compound, case, theory, remark, result
amorphous InGaZnO₄ with a low mass density of 4.75 g cm⁻³, "H atom (neighbours Ga at 1.68 Å (which has 4 O), Zn at 1.83 Å (3 O); nearest O at 2.55 and 2.59 Å) at interstitial H (charge -1; as H on metal; nearest metals Ga at 1.7 Å, Zn at 1.8 Å, Ga at 3.1 Å, In at 3.4 Å and In at 3.5 Å)", r2SCAN meta-GGA, "such values missed their lab check, which had only other elements; a learned potential made the glass; usually not the lowest form at this charge", ²H quadrupole coupling C_Q (eQV_zz/h) 0.060 MHz; asymmetry parameter of the nuclear quadrupole interaction 0.27
amorphous SiO2 with 4.1 F per nm², "reaction HfCl4 → HfCl3* + Cl* (opening one of the surface's Si-O bonds), 1.45 nm² cell", r2SCAN+rVV10, this method missed its lab check on barriers; one patch of a glass that a learned potential made; the slab has a lower form, energy barrier with respect to the adsorbed state 1.14 eV; apparent barrier (transition state vs. separated reactants) 0.52 eV